Simulation summary

Compound & Case & Theory & Remark & Result \\
\hline
HCOOH* dissociation to CHOH* + O* on PF$_{3}$/Rh(111) with 3.0 PF$_{3}$ species/nm² & surface cell area 1.01 nm² & rev-vdW-DF2 & this method missed its lab check on clean surfaces' barriers; the barrier may be too high, as the path starts above the reactants' lowest state & activation barrier from the adsorbed reactant 1.03 eV \\
CH$_{3}$CCH(ads) → CH$_{2}$CCH(ads) + H(ads) on CoSi$_{2}$(110) with mixed Co/Si termination & - & optB88-vdW//rev-vdW-DF2 & the same calculation in rev-vdW-DF2 missed its lab check & activation barrier from the adsorbed reactant 1.19 eV; energy of the transition state relative to the gas-phase reactant -1.25 eV \\
the reaction HCHO* → HCO* + H* on Ru(0001) precovered with 2.9 PF3 per nm² & 1.02 nm² cell & RPBE//rev-vdW-DF2 & - & activation barrier from the adsorbed reactant 0.21 eV; reverse activation barrier from the separately adsorbed products 0.54 eV; energy of the transition state less that on the clean surface, both relative to the gas 0.14 eV \\
SiH$_{2}$Br$_{2}$(ads) → SiH$_{2}$Br(ads) + Br(ads) on tetragonal MoSi$_{2}$(110) (Mo/Si termination) & - & r2SCAN+rVV10//rev-vdW-DF2 & the same calculation in rev-vdW-DF2 missed its lab check; it probably has a faster way to split; the saddle is mainly another motion than the bond's breaking & activation barrier from the adsorbed reactant 0.21 eV; energy of the transition state relative to the gas-phase reactant -1.85 eV \\
reaction Ir(EtCp)(chd)* → Ir(chd)* + (EtCp)* on Ir(111) precovered with 5.6 NH per nm² & 1.61 nm² cell, chd: 1,3-cyclohexadiene & optB88-vdW//rev-vdW-DF2 & the same calculation in rev-vdW-DF2 missed its lab check on clean surfaces' barriers; the layer rearranges into a lower form than its reference; counts from the reactant's rearranged layer; the top may be too high, as its layer is in a higher form than the reactant's; the search may have missed a lower arrangement of the layer; the path may rise further; only an estimate, as no saddle converged & activation barrier from the adsorbed reactant 1.43 eV \\
decomposition of surface-bound CH$_{3}$CH(CH$_{3}$)OH to surface-bound CH$_{3}$CH(CH$_{3}$)O and H on Mo(110) with 5.3 coadsorbed Br atoms per nm² & surface cell area 1.12 nm² & rev-vdW-DF2 & this method missed its lab check on clean surfaces' barriers; the layer rearranges into a higher form than its reference, and a lower one may exist & activation barrier from the adsorbed reactant 0.45 eV \\